{"formula": "1T-HfTe2", "sg": "P-3m1", "xc": "r2SCAN+rVV10", "DOS near E_F (about ±0.4 eV) [states/eV per atom]": 0.195}
{"formula": "Au2MnSn6", "sg": "Immm, orthorhombic", "xc": "DFT-r2SCAN", "DOS near E_F (about ±0.2 eV) [states/eV per atom]": 0.405, "spin polarisation near the Fermi level [%]": 4.67, "maximum local spin moment [μB]": 3.424}
{"formula": "Al3As2Ga5Sb6", "sg": "Pm, monoclinic", "xc": "r2SCAN+rVV10", "calculated E_gap (HOMO-LUMO) [eV]": 0.199}
{"formula": "Al4GaN8Sc3", "sg": "Cm, monoclinic", "case": "Ti at the Sc position (site 1 of 3), 1/6 substitution", "xc": "SCAN+rVV10", "remark": "doubtful: it includes the strain energy of another functional's geometry", "energy of substitution [eV]": 1.3}
{"formula": "MgRh2Si", "sg": "P4/mmm, tetragonal", "case": "Hg at the Mg position, 1/8 substitution", "xc": "DFT-r2SCAN", "DOS near E_F (about ±0.4 eV) [states/eV per atom]": 0.293}
{"formula": "Mo5NbW4", "sg": "P4/mmm, tetragonal", "case": "(110) surface, thickness t = 8.9 Å", "xc": "DFT-HSE06", "calculated energy band gap [eV]": 0.0}
{"formula": "ZrCuAl2", "sg": "C2/m", "xc": "DFT-r2SCAN", "DOS near E_F (about ±0.4 eV) [states/eV per atom]": 0.293}
{"formula": "HfMn4Nb5Ru2", "sg": "Imm2, orthorhombic", "case": "middle dopant–dopant configuration", "xc": "DFT-r2SCAN", "minimum distance between the two hafnium atoms [angstrom]": 4.357}
{"formula": "As2CuPtSr", "sg": "P4/nmm, tetragonal", "case": "neutral Cu monovacancy, relative to the pure elements, supercell of 30 atoms", "xc": "PET-OMAD-S (machine-learned potential)", "defect formation energy [eV]": 0.3}
{"formula": "GeIrY", "sg": "Pnma, orthorhombic", "xc": "r2SCAN+SOC", "average volume per atom [Å³ per atom]": 19}
{"formula": "Ti3Sn", "sg": "Pm-3m", "case": "Na substituting for Sn, 1 in 8", "xc": "DFT-r2SCAN", "DOS near E_F (about ±0.4 eV) [states/eV per atom]": 1.274}
{"formula": "Ag3Al4Ba2Sn", "sg": "P-4m2, tetragonal", "case": "neutral Ba monovacancy, relative to the pure elements, supercell of 30 atoms", "xc": "DFT-r2SCAN", "remark": "doubtful", "defect formation energy [eV]": 3.2}
{"formula": "Cs2SnTe4Zn2", "sg": "C2/m, monoclinic", "xc": "DFT-PBEsol", "minimum optical phonon frequency ω_min at the Γ point (imaginary modes negative) [cm⁻¹]": 39.29}
{"formula": "GeSb2Te4", "case": "neutral Te monovacancy (next to 6 Sb) in a sheet, 28 atoms per supercell", "xc": "DFT-PBEsol", "remark": "doubtful", "workfunction [eV]": 4.8}
{"formula": "W3Si5C8", "sg": "Cm", "case": "Ga substituting for Si (site 5 of 5), 1 in 10", "xc": "vdW-DF2", "DOS near E_F (about ±0.4 eV) [states/eV per atom]": 0.209}
{"formula": "NbV5W4", "sg": "P4/mmm, tetragonal", "case": "(110) surface, thickness t = 6.5 Å", "xc": "MS-B86bl", "calculated energy band gap [eV]": 0.0}
{"formula": "As4GeHgMgPb", "sg": "C2, monoclinic", "xc": "DFT-HSE06", "remark": "doubtful: it includes the strain energy of another functional's geometry", "excess enthalpy over a mechanical mixture of I-4 MgHgPb2As4 and I-4 MgHgGe2As4 [meV per atom]": 6.809}
{"formula": "LiBa4Ru3O12", "sg": "Im-3m", "xc": "PBEsol+DMFT", "remark": "not the ground state", "max. long-lived d moment (PM state) [μB]": 1.502, "largest equal-time local magnetic moment of any d shell [μB]": 2.098}
{"formula": "AuIn4Ni", "sg": "P4/mmm, tetragonal", "case": "(101) surface, thickness t = 7.3 Å", "xc": "DFT-r2SCAN", "workfunction [eV]": 4.2}
{"formula": "1T-SnSe2", "sg": "P-3m1", "case": "Te substituting for Se, 1 in 18", "xc": "r2SCAN+D3(BJ)", "energy of substitution [eV]": 0.6}
{"formula": "CuMnSe3Sr", "sg": "P21/m, monoclinic", "case": "(010) surface, thickness t = 5.9 Å", "xc": "BEEF-vdW", "workfunction [eV]": 4.1}
{"formula": "LaPd2Sc", "sg": "P4/mmm, tetragonal", "case": "(110) surface, thickness t = 11.9 Å", "xc": "DFT (LDA)", "DOS near E_F (about ±0.2 eV) [states/eV per atom]": 0.928}
{"formula": "MoO12RuSr4Ti2", "sg": "I4/mmm, tetragonal", "xc": "DFT-HSE06", "E_form [eV atom⁻¹]": -2.7}
{"formula": "GeIrTi", "sg": "P-62c, hexagonal", "case": "Ga at the Ge position, 1/12 substitution", "xc": "SCAN+rVV10", "remark": "doubtful: it includes the strain energy of another functional's geometry", "energy of substitution [eV]": 0.0}